DFT results

gaseous La(NH2)(NEtMe)2, name: amidobis(ethylmethylamido)lanthanum by ωB97M-V//ωB97X-D3(BJ) => La 6s contribution to the orbital occupied by the extra electron at the optimized anion geometry 43 %, La 5d contribution to the orbital occupied by the extra electron at the optimized anion geometry 19 %, residual weight of the relaxed anion's extra-electron orbital after projecting out the occupied free-atom shells 34 %, root-mean-square radius of the excess electron's orbital at the optimized anion geometry 3.4 angstrom